- amorphous SiO2 with 4.1 OH per nm², reaction O-H* + Hf(NO3)4 → O-Hf(NO3)3* + HNO3 at a full inhibitor layer of (dimethylamino)trimethylsilane (bound by SiMe3(NMe2) + H* → SiC3H9* + C2H7N; 2.8 per nm²), 1.45 nm² cell: optB88-vdW//r²SCAN+rVV10 (remark: not checked against measurements; one patch of a glass that a learned potential made; the slab has a lower form) transition-state energy referenced to the reactants at infinite separation 1.35 eV, E_a from the adsorbed state 2.27 eV, increase in TS energy caused by the inhibitor, relative to the uninhibited surface, each at its best site 1.86 eV, ΔE_rxn (separated reactants → adsorbed products) 1.16 eV, overall energy change of reaction from isolated reactants to isolated products 1.28 eV